Computed values

Formula	Space group	Method	Remark	Mixing enthalpy with respect to C2/m ScInN₂ and C2/m ScAlN₂ [meV/atom]
Al₂InN₆Sc₃	Cm, #8	WC	doubtful: it includes the strain energy of another functional's geometry	25.99